First-principles data

compound & symmetry & method & result \\
\hline
Pd₄CuAu₃ & I4/mmm & r2SCAN meta-GGA & average Bader charge of Pd 0.00 e; average Bader charge of Cu 0.37 e; average Bader charge of Au -0.13 e \\
Bi₄NbO₈Br & Pbcn & r2SCAN meta-GGA & average Bader charge of Bi 1.94 e; average Bader charge of Nb 2.86 e; average Bader charge of O -1.24 e; average Bader charge of Br -0.73 e \\
Ta₃W₃Mo₂ & Immm & r2SCAN meta-GGA & average Bader charge of Ta 0.69 e; average Bader charge of W -0.62 e; average Bader charge of Mo -0.11 e \\
SrCaLaBiO₆ & P4̄n2 & r2SCAN meta-GGA & average Bader charge of Sr 1.65 e; average Bader charge of Ca 1.56 e; average Bader charge of La 2.18 e; average Bader charge of Bi 2.61 e; average Bader charge of O -1.33 e \\
CsSmMnSe₃ & Cmcm & r2SCAN+rVV10 & average Bader charge of Cs 0.81 e; average Bader charge of Sm 1.86 e; average Bader charge of Mn 1.03 e; average Bader charge of Se -1.23 e \\
barium indium niobate (Ba₂InNbO₆) & Fm3̄m & r2SCAN meta-GGA & average Bader charge of Ba 1.59 e; average Bader charge of In 1.98 e; average Bader charge of Nb 2.85 e; average Bader charge of O -1.34 e \\
AgAuZn₅ & Imma & r2SCAN meta-GGA & average Bader charge of Ag -0.21 e; average Bader charge of Au -0.94 e; average Bader charge of Zn 0.23 e \\
GaHfMoO6 & P42nm & r2SCAN+U & average Bader charge of Ga 2.04 e; average Bader charge of Hf 2.75 e; average Bader charge of Mo 2.71 e; average Bader charge of O -1.25 e \\
V₅Cr₄Ga & P4/mmm & r2SCAN meta-GGA & average Bader charge of V 0.50 e; average Bader charge of Cr -0.42 e; average Bader charge of Ga -0.81 e \\
Fe₈Si₂B₃ & Pmmn & r2SCAN meta-GGA & average Bader charge of Fe 0.29 e; average Bader charge of Si -0.25 e; average Bader charge of B -0.62 e \\
Gd₂YMg₃Rh₂Cu & Amm2 & r2SCAN meta-GGA & average Bader charge of Gd 1.32 e; average Bader charge of Y 1.54 e; average Bader charge of Mg 1.32 e; average Bader charge of Rh -2.63 e; average Bader charge of Cu -2.89 e \\
Ag₄Cl₅ & P1̄ & r2SCAN+rVV10 & average Bader charge of Ag 0.68 e; average Bader charge of Cl -0.55 e \\